{"compound": "gaseous Nb(C9H18N)4 (C9H18N has SMILES CC(C)(C)C(=[N-])C(C)(C)C)", "system": "from the crystal with space group Pnna, 4 formula units per primitive cell", "method": "r²SCAN on an unrelaxed geometry taken from a crystal", "S = 3/2 − S = 1/2 energy difference [kJ mol⁻¹]": 275}